Relaxed structures from a DFT study of interstitial N in MgZnO2 (Pmc21)

They can include metastable forms and reference structures, such as a clean host or a free molecule. Learned potentials proposed many of the starting structures, and made any amorphous part.

A periodic cell (Mg16NO32Zn16, charge -1), relaxed in r2SCAN with forces of up to 0.11 eV/Å left:
65
Lattice="-6.5291 5.614 5.1527 -6.5291 5.614 -5.1527 -6.5291 -5.614 5.1527" pbc="T T T"
Mg -9.507 4.86 -2.762
Mg -6.491 4.652 -2.543
O -4.904 3.733 -1.963
O -8.134 3.761 -1.977
O -9.7 6.607 -1.921
Mg -3.236 1.058 -0.08
Mg -13.052 0.94 0.019
Mg -9.833 0.961 -0.001
Mg -6.552 0.991 0.002
Zn -4.889 3.738 0.016
Zn -8.223 3.763 0.017
Mg -13.069 6.534 0.031
Zn -11.444 9.345 -0.034
Zn -11.42 3.752 0.061
Mg -9.782 6.558 0.052
O -4.893 1.849 0.607
O -8.199 1.874 0.576
O -6.541 4.678 0.574
O -11.437 7.47 0.566
O -13.033 10.293 0.647
O -11.441 1.827 0.695
O -9.805 4.707 0.705
O -13.071 4.723 0.755
O -4.746 -1.279 2.315
Mg -6.643 -0.953 2.525
Mg -6.543 4.562 2.533
Mg -9.857 -0.94 2.571
Zn -8.201 1.821 2.562
Zn -4.891 1.754 2.606
Zn -14.626 1.923 2.564
Zn -14.725 7.484 2.593
Zn -11.44 7.487 2.55
Zn -11.432 1.924 2.659
Mg -13.046 4.681 2.714
Mg -9.798 4.665 2.696
O -8.16 3.685 3.124
O -4.902 3.689 3.136
O -9.799 6.584 3.126
O -8.274 -1.843 3.17
O -13.06 0.904 3.202
O -9.818 0.907 3.213
O -6.58 0.91 3.212
O -14.698 3.758 3.178
O -16.3 6.452 3.186
O -13.063 6.587 3.196
O -11.423 3.769 3.318
N -5.287 -2.215 3.381
Zn -8.096 -1.816 5.145
Zn -8.077 3.709 5.093
Mg -9.797 0.947 5.178
Mg -13.061 0.956 5.167
Zn -14.764 3.735 5.154
Zn -11.398 3.811 5.401
O -9.599 4.814 5.561
O -8.135 -3.709 5.735
O -13.201 4.744 5.673
O -9.792 -0.932 5.759
O -11.427 1.821 5.763
O -14.681 1.864 5.767
O -8.165 1.858 5.756
O -16.382 4.699 5.76
Mg -9.796 -1.008 7.717
Zn -11.478 1.696 7.753
Zn -14.634 1.895 7.758
O -13.147 0.75 8.368

A periodic cell (Mg16NO32Zn16, charge +1, atomic moments summing to 1.5 μB), relaxed in r2SCAN with forces of up to 0.22 eV/Å left:
65
Lattice="-6.5291 5.614 5.1527 -6.5291 5.614 -5.1527 -6.5291 -5.614 5.1527" pbc="T T T"
Mg -6.586 4.311 -2.798
O -8.218 3.688 -2.004
O -4.925 3.744 -2.021
O -9.869 6.536 -1.992
Zn -11.384 9.331 -0.055
Mg -9.797 0.938 -0.002
Mg -6.552 0.958 -0.033
Mg -3.315 0.953 -0.048
Zn -8.165 3.749 -0.014
Zn -11.455 3.788 -0.014
Zn -4.936 3.764 -0.027
Mg -9.803 6.577 -0.021
O -13.07 10.275 0.443
O -4.926 1.873 0.548
O -11.45 1.863 0.566
O -8.178 1.861 0.569
O -13.084 4.698 0.605
O -9.804 4.702 0.57
O -11.437 7.474 0.579
O -6.551 4.672 0.657
Zn -15.01 2.011 2.405
Mg -6.545 -0.947 2.539
Zn -8.122 1.856 2.542
Zn -4.967 1.862 2.525
Zn -11.103 2.065 2.46
Mg -9.777 4.714 2.53
Mg -9.821 -0.952 2.561
Mg -3.284 -0.954 2.566
Mg -6.544 4.604 2.638
Mg -13.072 4.66 2.568
Zn -14.731 7.421 2.562
Zn -11.436 7.458 2.558
N -13.475 0.722 2.814
O -8.178 -1.828 3.137
O -8.208 3.731 3.128
O -4.885 3.726 3.129
O -14.722 3.759 3.134
O -4.921 -1.824 3.173
O -9.751 0.915 3.171
O -6.54 0.905 3.175
O -11.402 3.821 3.153
O -16.332 6.502 3.205
O -13.074 6.531 3.155
O -9.81 6.547 3.156
O -12.621 1.175 3.638
Mg -6.559 -4.655 5.092
Zn -8.186 -1.813 5.107
Mg -9.793 0.97 5.144
Mg -6.535 0.953 5.141
Zn -14.699 3.748 5.138
Zn -8.233 3.721 5.093
Zn -11.423 3.757 5.153
O -8.208 -3.722 5.633
O -9.828 -0.903 5.725
Mg -13.018 0.987 5.662
O -8.157 1.866 5.735
O -16.333 4.689 5.748
O -13.067 4.698 5.718
O -14.723 1.881 5.751
O -11.34 1.926 5.844
O -9.794 4.72 5.75
Mg -9.827 -0.934 7.69
Zn -14.752 1.921 7.756
Zn -11.363 1.921 7.818
O -13.067 0.932 8.213

A periodic cell (Mg16NO32Zn16, charge +1, atomic moments summing to 1.5 μB), relaxed in r2SCAN with forces of up to 0.30 eV/Å left:
65
Lattice="-6.5291 5.614 5.1527 -6.5291 5.614 -5.1527 -6.5291 -5.614 5.1527" pbc="T T T"
Mg -6.498 4.64 -2.565
Mg -9.757 4.651 -2.547
O -8.13 3.745 -1.959
O -4.889 3.725 -1.945
O -9.772 6.517 -1.93
Mg -9.812 1.285 -0.171
Zn -11.757 9.175 -0.151
Mg -13.036 0.95 0.033
Mg -6.519 0.946 0.021
Mg -3.24 0.94 0.002
Zn -11.424 3.807 0.023
Zn -8.13 3.768 0.02
Mg -13.054 6.531 0.006
Mg -9.765 6.564 0.031
Zn -4.926 3.68 0.059
O -4.874 1.816 0.601
O -11.444 1.928 0.609
O -8.148 1.864 0.595
O -9.766 4.697 0.621
O -6.502 4.684 0.618
O -11.418 7.451 0.597
O -13.101 10.304 0.621
O -13.034 4.713 0.674
Mg -6.482 -0.976 2.601
Zn -14.67 1.825 2.616
Zn -8.157 1.841 2.589
Zn -4.872 1.801 2.573
Zn -11.386 1.856 2.595
Mg -9.774 4.646 2.585
Mg -13.021 4.662 2.622
Mg -6.534 4.657 2.567
Zn -14.612 7.497 2.567
Zn -11.394 7.473 2.6
O -4.892 3.72 3.095
O -16.293 6.541 3.069
O -4.855 -1.868 3.193
Mg -9.708 -0.993 3.15
O -13.02 0.898 3.181
O -6.519 0.896 3.192
O -14.68 3.748 3.187
O -11.399 3.743 3.183
O -8.144 3.736 3.162
O -13.027 6.525 3.21
O -9.764 6.52 3.182
O -8.029 -1.935 3.29
O -9.773 0.937 3.273
Mg -12.998 0.904 5.14
Zn -14.39 3.582 5.107
Zn -8.195 3.746 5.141
Zn -11.349 3.742 5.156
Zn -8.053 -1.941 5.268
Mg -9.766 1.016 5.251
O -16.805 4.975 5.443
O -9.76 -0.933 5.649
O -8.105 1.879 5.748
O -8.148 -3.802 5.797
O -14.622 1.787 5.764
O -11.429 1.871 5.753
O -12.968 4.695 5.782
O -9.771 4.703 5.792
N -15.876 4.486 6.166
Mg -9.78 -0.97 7.681
Zn -11.456 1.881 7.722
Zn -14.65 1.843 7.762
O -13.022 0.884 8.371

A periodic cell (Mg16NO32Zn16, charge +1, atomic moments summing to 1.6 μB), relaxed in r2SCAN with forces of up to 0.37 eV/Å left:
65
Lattice="-6.5291 5.614 5.1527 -6.5291 5.614 -5.1527 -6.5291 -5.614 5.1527" pbc="T T T"
Mg -6.542 4.68 -2.584
O -8.182 3.786 -1.994
O -4.908 3.779 -2.025
O -9.802 6.566 -1.985
Mg -9.555 0.768 -0.17
Zn -4.908 3.757 -0.051
Zn -11.441 4.132 -0.092
Mg -6.513 1.011 0.009
Mg -3.304 1.013 0.008
Zn -8.183 3.766 -0.021
Mg -9.785 6.657 -0.023
Zn -11.432 9.371 0.001
O -11.434 1.311 0.251
O -8.183 1.881 0.573
O -4.909 1.907 0.604
O -6.539 4.679 0.567
O -13.109 4.795 0.602
O -9.769 4.794 0.6
O -11.44 7.487 0.578
O -13.109 10.248 0.597
N -11.429 2.387 0.951
Mg -6.537 4.625 2.518
Zn -14.674 7.54 2.541
Mg -9.802 -0.931 2.57
Mg -6.56 -0.915 2.561
Mg -3.261 -0.914 2.562
Zn -14.685 1.881 2.57
Zn -8.195 1.892 2.564
Zn -4.915 1.893 2.582
Mg -13.08 4.727 2.581
Mg -9.799 4.73 2.579
Zn -11.443 7.509 2.564
Zn -11.441 1.968 2.978
O -14.689 3.77 3.14
O -8.188 3.778 3.139
O -16.307 6.52 3.067
O -8.165 -1.834 3.16
O -4.911 -1.841 3.152
O -13.063 0.937 3.205
O -9.813 0.942 3.207
O -6.554 0.952 3.166
O -4.908 3.773 3.168
O -11.438 3.882 3.24
O -13.079 6.586 3.196
O -9.802 6.588 3.195
Mg -6.784 -4.845 4.988
Zn -8.161 -1.855 5.135
Mg -6.565 1.044 5.128
Zn -14.644 3.725 5.125
Zn -8.225 3.734 5.124
Mg -13.078 0.942 5.193
Mg -9.796 0.943 5.196
Zn -11.433 3.828 5.224
O -8.16 -3.738 5.73
O -9.805 -0.935 5.717
O -14.68 1.881 5.728
O -11.438 1.9 5.7
O -8.195 1.89 5.727
O -16.286 4.635 5.75
O -13.082 4.752 5.757
O -9.789 4.756 5.758
Mg -9.807 -0.991 7.667
Zn -14.729 1.917 7.695
Zn -11.437 1.868 7.712
O -13.095 0.906 8.225

A periodic cell (Mg16NO32Zn16, charge +3), relaxed in r2SCAN with forces of up to 0.43 eV/Å left:
65
Lattice="-6.5291 5.614 5.1527 -6.5291 5.614 -5.1527 -6.5291 -5.614 5.1527" pbc="T T T"
Mg -6.446 4.718 -2.61
O -8.136 3.739 -2.196
O -4.889 3.77 -1.998
O -9.776 6.503 -2.013
Zn -7.728 3.512 -0.32
Zn -11.69 3.595 -0.088
Mg -9.798 6.782 -0.089
Mg -9.764 0.916 -0.036
Mg -6.428 0.872 -0.038
Mg -13.031 0.95 -0.014
Zn -4.777 3.731 -0.037
Mg -13.034 6.587 0.014
Zn -11.4 9.384 -0.002
Mg -3.192 1.156 0.166
O -8.081 1.787 0.501
O -6.42 4.685 0.508
O -11.368 1.849 0.582
O -4.909 1.883 0.628
O -13.034 4.728 0.613
O -11.426 7.504 0.593
O -13.051 10.321 0.564
N -8.932 4.304 1.189
O -10.042 4.896 1.155
Zn -8.129 1.52 2.416
O -8.498 4.081 2.383
Mg -3.285 -0.941 2.49
Mg -6.398 4.732 2.452
Mg -9.778 -0.986 2.58
Mg -6.5 -0.962 2.621
Zn -14.626 1.891 2.622
Zn -11.41 1.867 2.57
Zn -4.898 1.889 2.587
Mg -16.314 4.625 2.588
Mg -13.092 4.62 2.576
Zn -14.67 7.345 2.561
Zn -11.408 7.517 2.573
O -4.844 -1.869 3.167
O -8.129 -1.834 3.182
O -13.023 0.921 3.177
O -9.769 0.928 3.159
O -6.507 0.928 3.203
O -14.705 3.746 3.221
O -4.918 3.753 3.174
O -16.306 6.5 3.171
O -13.007 6.499 3.156
O -11.536 3.682 3.281
Mg -10.058 4.851 3.449
O -9.779 6.719 3.353
Mg -9.788 0.923 5.136
Mg -13.039 0.953 5.125
Zn -8.148 -1.845 5.152
Zn -14.688 3.744 5.194
Zn -11.592 3.603 5.267
O -9.793 4.725 5.54
Zn -8.12 3.71 5.614
O -8.164 1.833 5.707
O -8.04 -3.693 5.806
O -9.746 -0.919 5.778
O -14.669 1.826 5.762
O -11.403 1.784 5.787
O -16.314 4.694 5.775
O -13.067 4.689 5.83
Zn -14.675 1.901 7.748
Zn -11.4 1.823 7.754
O -13.06 0.904 8.329

A periodic cell (Mg16NO32Zn16, atomic moments summing to 0.7 μB), relaxed in r2SCAN:
65
Lattice="-6.5291 5.614 5.1527 -6.5291 5.614 -5.1527 -6.5291 -5.614 5.1527" pbc="T T T"
Mg -6.52 4.684 -2.565
O -8.161 3.796 -1.971
O -4.909 3.759 -1.974
O -9.807 6.567 -1.992
Mg -6.313 0.781 -0.159
Mg -9.978 0.796 -0.15
O -8.137 1.366 -0.052
Mg -13.078 0.99 0.024
Mg -3.237 0.991 0.025
Zn -11.387 3.755 0.01
Zn -4.923 3.754 0.005
Zn -8.168 4.058 -0.018
Mg -9.814 6.665 -0.028
Zn -11.488 9.358 -0.01
Mg -13.067 6.559 0.087
O -11.411 1.862 0.589
O -4.904 1.864 0.591
O -13.058 4.658 0.572
O -9.857 4.84 0.626
O -6.472 4.817 0.623
O -11.443 7.51 0.574
O -13.057 10.354 0.629
N -8.215 2.357 0.909
Mg -13.044 4.594 2.521
Zn -11.382 7.516 2.542
Mg -9.803 -0.945 2.603
Mg -6.518 -0.943 2.602
Mg -3.273 -0.929 2.584
Zn -14.688 1.883 2.589
Zn -11.371 1.858 2.585
Zn -4.954 1.868 2.585
Mg -9.784 4.705 2.594
Mg -6.537 4.701 2.595
Zn -14.689 7.465 2.711
Zn -8.179 1.898 2.8
O -12.968 6.471 3.045
O -8.16 -1.855 3.136
O -16.409 6.476 3.052
O -4.882 -1.851 3.182
O -13.046 0.949 3.167
O -11.398 3.747 3.153
O -14.687 3.764 3.186
O -4.92 3.753 3.157
O -9.784 6.572 3.213
O -9.801 0.898 3.282
O -6.538 0.911 3.259
O -8.161 3.838 3.266
Zn -8.158 -1.866 5.112
Mg -13.036 1.039 5.131
Zn -11.359 3.733 5.138
Zn -14.682 3.795 5.18
Zn -8.159 3.756 5.23
Mg -9.785 0.939 5.258
O -9.788 -0.963 5.735
O -14.689 1.892 5.728
O -11.41 1.889 5.735
O -8.158 -3.721 5.763
O -8.16 1.877 5.821
O -16.372 4.644 5.781
O -12.994 4.637 5.782
O -9.793 4.739 5.778
Mg -9.802 -1.017 7.683
Zn -14.689 1.875 7.716
Zn -11.469 1.905 7.701
O -13.065 0.955 8.365

A periodic cell (Mg16NO32Zn16, atomic moments summing to 0.7 μB), relaxed in r2SCAN with forces of up to 0.22 eV/Å left:
65
Lattice="-6.5291 5.614 5.1527 -6.5291 5.614 -5.1527 -6.5291 -5.614 5.1527" pbc="T T T"
Mg -6.543 4.681 -2.56
O -8.162 3.765 -1.974
O -4.93 3.774 -1.959
O -9.836 6.523 -1.907
O -12.611 4.901 -0.169
Zn -11.123 3.593 -0.134
Mg -9.814 0.926 0.027
Mg -3.334 0.929 -0.002
Mg -13.103 0.978 0.047
Zn -8.147 3.755 0.009
Zn -4.986 3.751 0.015
Mg -9.849 6.567 0.067
Zn -11.427 9.419 0.058
Mg -6.569 0.961 0.178
O -11.442 1.851 0.627
O -8.231 1.89 0.603
O -4.909 1.883 0.617
O -13.085 10.33 0.631
O -9.755 4.694 0.667
O -6.572 4.709 0.661
O -11.443 7.548 0.656
N -13.467 4.586 0.872
Mg -9.817 -0.942 2.636
Mg -3.237 -0.93 2.555
Zn -14.736 1.882 2.639
Zn -11.463 1.896 2.632
Zn -8.255 1.928 2.576
Zn -4.872 1.915 2.589
Mg -16.345 4.65 2.623
Mg -9.833 4.667 2.632
Mg -6.559 4.669 2.629
Zn -14.694 7.478 2.631
Zn -11.49 7.497 2.641
Mg -6.506 -0.939 2.801
Mg -13.106 4.685 2.866
O -4.801 -1.942 3.066
O -6.576 1.052 3.073
O -8.207 -1.878 3.225
O -13.093 0.931 3.204
O -9.827 0.933 3.224
O -8.196 3.783 3.216
O -4.924 3.775 3.229
O -16.324 6.515 3.215
O -9.842 6.546 3.192
O -14.754 3.733 3.3
O -11.447 3.758 3.258
O -13.086 6.573 3.345
Mg -6.525 1.2 5.039
Zn -8.408 -1.986 5.193
Mg -13.101 0.948 5.176
Mg -9.812 0.948 5.194
Zn -8.195 3.776 5.191
Zn -14.71 3.735 5.289
Zn -11.47 3.724 5.27
O -11.461 1.826 5.745
O -8.25 -3.839 5.805
O -9.932 -0.911 5.814
O -14.726 1.84 5.791
O -8.181 1.882 5.78
O -16.336 4.712 5.832
O -9.826 4.698 5.759
O -13.084 4.687 5.896
Zn -11.438 1.793 7.716
Zn -14.714 1.862 7.768
O -13.082 0.926 8.386

A periodic cell (Mg16NO32Zn16, charge +3), relaxed in HSE06 with forces of up to 0.11 eV/Å left:
65
Lattice="-6.5291 5.614 5.1527 -6.5291 5.614 -5.1527 -6.5291 -5.614 5.1527" pbc="T T T"
Mg -6.557 4.695 -2.593
O -8.179 3.802 -1.989
O -4.933 3.807 -1.992
O -9.861 6.549 -1.981
Mg -6.551 1.482 -0.365
Mg -9.833 0.96 -0.011
Mg -3.273 0.963 -0.011
Zn -8.203 3.906 -0.024
Zn -4.908 3.908 -0.025
Mg -9.856 6.567 -0.01
Zn -11.487 9.4 -0.005
Zn -11.271 3.655 0.131
O -13.083 4.679 0.414
O -8.224 1.975 0.484
O -4.877 1.984 0.472
O -6.556 4.724 0.628
O -11.419 7.535 0.585
O -13.084 10.334 0.599
O -11.447 1.821 0.657
O -9.807 4.756 0.675
Mg -13.085 6.628 0.727
O -6.585 -1.223 1.134
N -6.537 0 1.193
O -6.498 0.477 2.363
Zn -8.457 2.069 2.4
Zn -4.675 2.053 2.398
Mg -13.085 4.573 2.517
Mg -9.806 -0.937 2.578
Mg -3.306 -0.938 2.581
Zn -14.69 1.817 2.614
Zn -11.482 1.814 2.615
Mg -16.356 4.714 2.619
Mg -9.817 4.723 2.616
Mg -6.557 4.698 2.589
Zn -14.895 7.592 2.56
Zn -11.274 7.598 2.56
O -13.084 6.559 2.875
O -13.085 0.918 3.234
O -9.777 0.934 3.175
O -14.712 3.753 3.161
O -11.455 3.752 3.159
O -8.188 3.775 3.167
O -4.929 3.768 3.164
O -16.367 6.546 3.203
O -9.804 6.55 3.203
O -8.305 -1.926 3.307
O -4.808 -1.932 3.304
Mg -6.555 -1.227 3.486
Mg -9.783 0.949 5.145
Zn -14.979 3.587 5.06
Zn -11.177 3.578 5.054
Mg -6.554 -4.647 5.161
Mg -13.086 0.97 5.191
Zn -8.152 3.786 5.151
Zn -8.37 -1.958 5.285
O -14.741 1.844 5.748
O -11.429 1.842 5.746
O -8.221 1.921 5.737
O -8.187 -3.791 5.809
O -9.833 -0.858 5.831
O -16.336 4.717 5.759
O -9.835 4.718 5.761
Zn -14.711 1.866 7.735
Zn -11.463 1.861 7.734
O -13.087 0.952 8.346

A periodic cell (Mg16NO32Zn16, charge +2, net moment 1 μB), relaxed in HSE06 with forces of up to 0.35 eV/Å left:
65
Lattice="-6.5291 5.614 5.1527 -6.5291 5.614 -5.1527 -6.5291 -5.614 5.1527" pbc="T T T"
Mg -6.519 4.685 -2.61
O -4.92 3.738 -2.002
O -8.164 3.824 -2.013
O -9.791 6.538 -1.971
Mg -9.791 0.991 -0.117
Zn -11.418 3.844 -0.055
Zn -8.165 3.844 -0.055
Mg -6.492 0.949 -0.048
Mg -3.262 0.984 -0.031
Zn -4.887 3.755 -0.006
Mg -9.791 6.594 -0.002
Zn -11.475 9.363 -0.039
O -11.44 1.899 0.498
O -8.142 1.9 0.496
O -4.901 1.873 0.581
O -13.068 4.724 0.573
O -9.791 4.72 0.594
O -6.515 4.725 0.573
O -11.422 7.504 0.582
O -13.059 10.331 0.58
Zn -11.892 2.187 2.33
Zn -7.69 2.186 2.329
Mg -9.791 -1.389 2.367
Mg -6.534 -0.929 2.543
Mg -3.262 -0.917 2.516
Mg -13.104 4.754 2.537
Mg -6.479 4.753 2.537
Zn -14.747 1.864 2.551
Zn -4.836 1.864 2.551
Mg -9.792 4.697 2.556
Zn -11.447 7.453 2.557
Zn -14.612 7.592 2.6
Mg -16.321 4.556 2.656
N -9.791 1.377 2.763
O -16.32 6.544 2.983
O -4.89 -1.79 3.14
O -13.056 0.946 3.145
O -6.526 0.946 3.145
O -11.463 3.834 3.134
O -8.121 3.832 3.133
O -8.133 -1.876 3.151
O -14.644 3.733 3.151
O -4.939 3.733 3.151
O -13.072 6.571 3.165
O -9.791 6.57 3.151
O -9.792 0.536 3.551
Mg -6.56 -4.665 5.106
Zn -8.167 -1.859 5.147
Mg -13.055 0.988 5.127
Mg -6.527 0.988 5.127
Zn -14.637 3.749 5.114
Zn -11.421 3.769 5.141
Zn -8.162 3.768 5.141
O -8.153 -3.741 5.733
O -14.69 1.89 5.735
O -11.45 1.901 5.75
O -8.133 1.901 5.749
O -16.32 4.727 5.66
O -13.052 4.718 5.733
O -9.791 4.718 5.698
O -9.791 -0.978 5.845
Mg -9.792 0.948 5.864
Zn -14.664 1.839 7.71
Zn -11.5 1.978 7.753
O -13.04 0.956 8.318

A periodic cell (Mg16NO32Zn16, charge +1, net moment 2 μB), relaxed in HSE06 with forces of up to 0.28 eV/Å left:
65
Lattice="-6.5291 5.614 5.1527 -6.5291 5.614 -5.1527 -6.5291 -5.614 5.1527" pbc="T T T"
Mg -6.514 4.695 -2.604
O -4.921 3.724 -2.014
O -8.162 3.829 -2.025
O -9.791 6.555 -1.991
Mg -9.791 1 -0.085
Zn -11.427 3.841 -0.058
Zn -8.156 3.841 -0.057
Mg -6.5 0.96 -0.049
Mg -3.262 0.982 -0.033
Zn -4.882 3.754 -0.016
Mg -9.791 6.595 -0.022
Zn -11.464 9.369 -0.017
O -11.449 1.919 0.454
O -8.133 1.919 0.455
O -4.896 1.871 0.568
O -13.077 4.735 0.563
O -9.791 4.727 0.589
O -6.505 4.735 0.562
O -11.427 7.493 0.559
O -13.058 10.34 0.586
Zn -11.706 2.098 2.371
Zn -7.876 2.097 2.372
Mg -9.791 -1.225 2.458
Mg -6.539 -0.92 2.549
Mg -3.262 -0.909 2.515
Zn -14.716 1.879 2.543
Zn -4.865 1.879 2.543
Mg -13.099 4.727 2.531
Mg -6.484 4.727 2.53
Zn -11.437 7.457 2.538
Mg -9.791 4.697 2.556
Zn -14.625 7.576 2.605
Mg -16.321 4.589 2.671
N -9.79 1.32 2.782
O -16.32 6.555 3.023
O -8.133 -1.89 3.138
O -4.892 -1.785 3.127
O -13.045 0.959 3.138
O -6.537 0.959 3.138
O -11.461 3.839 3.125
O -8.122 3.839 3.125
O -14.655 3.744 3.167
O -4.928 3.743 3.167
O -13.061 6.558 3.155
O -9.791 6.564 3.15
O -9.794 0.465 3.685
Mg -6.554 -4.654 5.104
Zn -8.171 -1.859 5.137
Mg -13.037 0.994 5.118
Mg -6.545 0.994 5.118
Zn -14.65 3.755 5.136
Zn -11.425 3.774 5.123
Zn -8.159 3.774 5.123
O -8.157 -3.742 5.72
Mg -9.791 0.926 5.73
O -14.685 1.879 5.712
O -16.321 4.731 5.693
O -13.055 4.726 5.739
O -9.792 4.72 5.699
O -11.445 1.916 5.761
O -8.138 1.916 5.761
O -9.791 -1.01 5.876
Zn -14.674 1.843 7.691
Zn -11.486 1.961 7.758
O -13.05 0.944 8.308

A periodic cell (Mg16NO32Zn16, net moment 1 μB), relaxed in HSE06 with forces of up to 0.46 eV/Å left:
65
Lattice="-6.5291 5.614 5.1527 -6.5291 5.614 -5.1527 -6.5291 -5.614 5.1527" pbc="T T T"
Mg -6.511 4.7 -2.603
O -4.922 3.71 -2.029
O -8.161 3.839 -2.028
O -9.791 6.562 -2.011
Mg -6.497 0.973 -0.055
Zn -11.435 3.841 -0.052
Zn -8.147 3.84 -0.052
Mg -9.791 1.027 -0.026
Mg -3.262 0.987 -0.048
Zn -4.862 3.768 -0.033
Mg -9.791 6.603 -0.041
Zn -11.461 9.37 0.001
O -11.473 1.939 0.423
O -8.11 1.938 0.424
O -13.091 4.748 0.545
O -6.491 4.748 0.544
O -4.888 1.876 0.557
O -9.791 4.739 0.58
O -11.431 7.484 0.552
O -13.061 10.349 0.585
Zn -11.577 2.013 2.415
Zn -8.005 2.012 2.415
Mg -9.791 -1.128 2.499
Mg -6.541 -0.914 2.55
Mg -3.262 -0.908 2.508
Zn -14.704 1.897 2.534
Zn -4.878 1.897 2.535
Mg -13.098 4.707 2.515
Mg -6.485 4.706 2.515
Zn -11.434 7.454 2.531
Mg -9.791 4.673 2.552
Zn -14.647 7.568 2.628
Mg -16.32 4.611 2.71
N -9.791 1.302 2.762
O -8.131 -1.903 3.124
O -4.892 -1.775 3.125
O -13.06 0.963 3.129
O -6.522 0.963 3.129
O -11.47 3.844 3.123
O -8.113 3.844 3.123
O -13.059 6.545 3.143
O -9.791 6.546 3.138
O -16.321 6.556 3.088
O -14.656 3.752 3.185
O -4.927 3.752 3.185
O -9.793 0.385 3.758
Mg -6.556 -4.641 5.097
Zn -8.192 -1.845 5.12
Mg -13.02 1.008 5.103
Mg -6.562 1.008 5.103
Zn -11.425 3.768 5.11
Zn -8.159 3.768 5.11
Zn -14.652 3.756 5.154
Mg -9.791 0.913 5.626
O -8.165 -3.738 5.71
O -14.68 1.87 5.704
O -16.321 4.732 5.696
O -13.052 4.735 5.737
O -9.791 4.73 5.692
O -11.443 1.927 5.787
O -8.14 1.926 5.787
O -9.791 -1.028 5.927
Zn -14.677 1.84 7.683
Zn -11.465 1.954 7.781
O -13.053 0.93 8.296

A periodic cell (Mg16NO32Zn16, charge -1), relaxed in HSE06 with forces of up to 0.23 eV/Å left:
65
Lattice="-6.5291 5.614 5.1527 -6.5291 5.614 -5.1527 -6.5291 -5.614 5.1527" pbc="T T T"
Mg -6.486 4.686 -2.595
O -4.901 3.674 -2.064
O -8.147 3.829 -2.029
O -9.781 6.551 -2.021
Mg -6.485 0.959 -0.053
Mg -3.251 0.963 -0.063
Zn -11.436 3.814 -0.051
Zn -8.127 3.816 -0.051
Zn -4.797 3.792 -0.066
Mg -9.782 6.575 -0.05
Zn -11.488 9.307 -0.01
Mg -9.779 0.962 0.176
O -11.487 1.936 0.421
O -8.073 1.939 0.423
O -4.866 1.872 0.529
O -13.098 4.721 0.534
O -6.465 4.723 0.533
O -11.438 7.425 0.546
O -9.782 4.712 0.575
O -13.054 10.329 0.591
Mg -9.783 -1.046 2.427
Mg -3.251 -0.923 2.513
Zn -14.682 1.879 2.509
Zn -11.469 1.938 2.461
Zn -8.094 1.938 2.464
Zn -4.878 1.88 2.508
Mg -9.781 4.628 2.547
Mg -13.077 4.668 2.505
Mg -6.486 4.67 2.504
Zn -11.424 7.426 2.527
Mg -6.548 -0.928 2.561
N -9.781 1.036 2.552
Zn -14.664 7.531 2.683
Mg -16.31 4.611 2.823
O -8.136 -1.938 3.09
O -4.886 -1.784 3.123
O -13.051 0.951 3.134
O -6.509 0.952 3.131
O -11.454 3.808 3.138
O -8.108 3.809 3.138
O -13.048 6.509 3.143
O -9.781 6.506 3.126
O -14.621 3.715 3.179
O -4.942 3.716 3.178
O -16.311 6.553 3.206
O -9.79 0.26 3.825
Mg -6.55 -4.655 5.102
Zn -8.238 -1.821 5.088
Mg -12.983 0.98 5.102
Mg -6.579 0.977 5.101
Zn -14.603 3.693 5.143
Zn -11.414 3.745 5.123
Zn -8.151 3.744 5.122
Mg -9.781 0.898 5.584
O -16.31 4.583 5.562
O -8.168 -3.74 5.682
O -14.656 1.811 5.7
O -13.038 4.717 5.746
O -9.783 4.713 5.699
O -11.43 1.916 5.828
O -8.132 1.915 5.828
O -9.783 -1.038 6.025
Zn -14.667 1.814 7.681
Zn -11.429 1.918 7.835
O -13.044 0.896 8.297

A periodic cell (Mg16NO32Zn16, charge +2, net moment 1 μB), relaxed in HSE06:
65
Lattice="-6.5291 5.614 5.1527 -6.5291 5.614 -5.1527 -6.5291 -5.614 5.1527" pbc="T T T"
Mg -6.553 4.701 -2.604
O -8.181 3.817 -2
O -4.924 3.818 -2.001
O -9.876 6.546 -1.985
Mg -6.548 1.455 -0.34
Mg -9.831 0.969 -0.001
Mg -3.275 0.969 -0.002
Zn -8.214 3.923 -0.024
Zn -4.89 3.928 -0.025
Mg -9.852 6.581 -0.013
Zn -11.464 9.395 -0.011
Zn -11.299 3.667 0.121
O -8.244 2.021 0.448
O -4.856 2.028 0.448
O -13.083 4.689 0.403
O -6.553 4.73 0.624
O -11.415 7.538 0.601
O -13.082 10.325 0.584
O -11.451 1.828 0.671
O -9.826 4.765 0.683
Mg -13.08 6.63 0.726
N -6.538 0.024 1.092
O -6.548 0.552 2.362
Zn -8.296 1.948 2.4
Zn -4.805 1.95 2.401
Mg -13.081 4.576 2.518
Mg -9.792 -0.937 2.568
Mg -3.314 -0.937 2.569
Zn -14.71 1.832 2.636
Zn -11.451 1.833 2.636
Mg -16.353 4.67 2.633
Mg -9.81 4.668 2.633
Mg -6.553 4.672 2.587
Zn -14.893 7.592 2.582
Zn -11.268 7.593 2.581
O -13.08 6.562 2.876
O -13.08 0.929 3.225
O -9.756 0.932 3.167
O -8.168 3.717 3.157
O -4.937 3.719 3.158
O -14.693 3.755 3.202
O -11.47 3.755 3.205
O -16.363 6.52 3.207
O -9.799 6.519 3.205
O -8.309 -1.953 3.308
O -4.8 -1.951 3.306
Mg -6.555 -1.196 3.328
Mg -9.78 0.969 5.139
Zn -8.171 3.781 5.141
Mg -6.552 -4.645 5.169
Mg -13.082 0.97 5.185
Zn -14.831 3.654 5.154
Zn -11.334 3.653 5.157
Zn -8.336 -1.949 5.276
O -16.323 4.714 5.75
O -8.183 -3.788 5.824
O -9.806 -0.846 5.835
O -14.735 1.835 5.751
O -11.427 1.834 5.751
O -8.217 1.924 5.754
O -9.841 4.714 5.75
O -13.088 4.322 6.257
Zn -14.708 1.844 7.733
Zn -11.456 1.844 7.733
O -13.081 0.928 8.351
